Simulation summary

## Cu<sub>3</sub>VS<sub>2</sub>Te<sub>2</sub> (Cmm2), substitutional Ag impurity at the Cu site (site 2 of 2), 1 in 12
TM results
calculated widest band gap in the vicinity of the Fermi level: 0.603 eV
calculated occupied-unoccupied gap: 0.603 eV

## FrLuS<sub>2</sub> (P6<sub>3</sub>/mmc), substitutional Gd impurity at the Lu site, 1 in 8
DSH results
calculated widest band gap in the vicinity of the Fermi level: 3.512 eV
calculated occupied-unoccupied gap: 3.512 eV
net spin magnetisation per cell: 7 μB
max. atomic spin moment m<sub>s</sub>: 7.055 μB